Simulation summary

We ran rev-vdW-DF2 on CH3NH2* → CH2NH2* + H* over the clean Al-terminated D023-ZrAl3(110) surface and found that its dTS(C-H), breaking bond is 1.51 Å, its imaginary frequency of the transition state (magnitude, rigid slab) is 1318 1/cm, its q_Bader(ads) at the TS is -0.76 e and its ZPE difference between transition state and initial state is -0.19 eV.
We ran transition-state theory on HSE06-D3(BJ)//r2SCAN+rVV10 on the etch step (*Si)SiCl3 → *SiCl + SiCl2(g) (SiCl2 leaving; once the site has reacted with 2 HCl) on (2×1) Si0.5Ge0.5(100) with one chlorine atom chemisorbed on each atom of the surface dimers (at the Si that starts bonded to Cl at 2.04, Cl at 2.04, Cl at 2.04 and Si at 2.38 Å, whose 2.04 Å bond breaks, whose 2.38 Å bond breaks, 1.22 nm² cell) (remark: r2SCAN+rVV10 missed its lab check on barriers; includes the strain of a crowded layer; one random arrangement of the alloy) and found that its log10 of the barrier-crossing rate constant in s⁻¹ at 25 °C is -15.0, its log10 of the barrier-crossing rate constant in s⁻¹ at 250 °C is -2.9 and its log10 of the barrier-crossing rate constant in s⁻¹ at 600 °C is 3.6.
We ran LC-ωPBE-D3(BJ)/SMD//B3LYP-D4 on the aqueous cleavage of the Si-Cl bond of Si(SiH3)3-Cl (a cluster model of silicon after a halogen's etch) by HF (2 further explicit waters, etchant at 1 mol/L, associative path) (remark: this method missed its lab check; the change with temperature is unreliable) and found that its log10 of the pseudo-first-order Eyring rate constant per bond in s⁻¹ at 80 °C and 1 mol/L etchant is 1.1.
When a Zn atom (neighbours O at 1.89, 1.92, 1.97 and 2.03 Å; nearest metal Zn at 2.81 Å) in amorphous Ga-Zn mixed oxide with a molar Ga-to-Zn ratio of 1:5 (defect-free, quenched sample 3) is calculated with r2SCAN ΔSCF (remark: not checked against measurements; a learned potential made the glass), the Zn 2p core-level binding energy shift relative to the Zn average in the defect-free film is -0.69 eV.
We ran r²SCAN on the Zr(Hf)–Sr(Hf) complex in monoclinic HfO2 (charge -2, atom: Sr with 7 O at 2.27 to 2.46 Å, part of the defect) and found that its QTAIM atomic charge of Sr in the ground state is 1.57 e.
We ran r²SCAN on vanadium substituting for Cd in hawleyite (CdS) and found that its vanadium Bader net charge at a total defect charge of +2 is 1.64 e, its vanadium Bader net charge at a total defect charge of +1 is 1.55 e and its vanadium Bader net charge at a total defect charge of 0 is 1.35 e.
We ran r²SCAN on a Ga atom (bonded to 5 O; to 4 O without the defect; 2.76 Å from the defect) at an O vacancy holding one H (charge -1; as H on metal; the missing O was bonded to 2 In and 1 Zn; nearest metals In at 1.5 Å, In at 1.8 Å, Zn at 2.1 Å, Ga at 3.3 Å and Zn at 3.5 Å) in low-density amorphous structure of InGaZnO4 at 5.24 grams per cubic centimetre (remark: not checked against measurements; a learned potential made the glass; it may ionize in a larger cell; metals trap two of the electrons, and in HSE06 such forms are almost never as stable as charge +1; without the cell's charged background, about 0.2 eV higher per unit of positive charge; with the core hole its sign may differ) and found that its initial-state contribution to the Ga 1s binding energy shift from the average over Ga atoms in the defect-free film is -0.02 eV and its initial-state contribution to the Ga 1s binding energy shift, referenced to the same atom with no defect present is -0.03 eV.
When the N(C)–Be(C) complex in C (Fd-3m, cubic) (charge -1, atom: Be with 3 C at 1.64 Å and 1 N at 1.65 Å, part of the defect) is calculated with PBEsol ΔSCF on r2SCAN geometries (remark: such values missed their lab check, which had only other elements; one k-point can split like atoms by about 0.3 eV), the Be 1s core-level shift with respect to Be_C in the -2 charge state is 1.93 eV.